Calculated properties

Formula & Symmetry & Method & Result \\
\hline
LaPoF & P6$_3$/mmc & r²SCAN & n(F 2p) per atom summed over filled states 5.5; band center ε_2p − E$_{VBM}$ of occupied F states -6.13 eV \\
RbK2PtO2 & Pnnm & r²SCAN & n(O 2p) per atom summed over filled states 5.1; band center ε_2p − E$_{VBM}$ of occupied O states -3.36 eV \\
CuKRb$_2$F$_6$ & I4/m & r²SCAN & n(Rb 4p) per atom summed over filled states 6.0; band center ε_4p − E$_{VBM}$ of occupied Rb states -7.58 eV; n(K 3p) per atom summed over filled states 6.0; band center ε_3p − E$_{VBM}$ of occupied K states -9.87 eV; n(Cu 3d) per atom summed over filled states 8.7; band center ε_3d − E$_{VBM}$ of occupied Cu states -2.98 eV \\
C$_7$H$_{17}$CoF$_3$N$_5$O$_6$S & P2$_1$ & r2SCAN+rVV10 & n(N 2p) per atom summed over filled states 4.0; band center ε_2p − E$_{VBM}$ of occupied N states -5.55 eV; n(H 1s) per atom summed over filled states 0.6; band center ε_1s − E$_{VBM}$ of occupied H states -6.11 eV; n(S 3p) per atom summed over filled states 1.4; band center ε_3p − E$_{VBM}$ of occupied S states -6.77 eV \\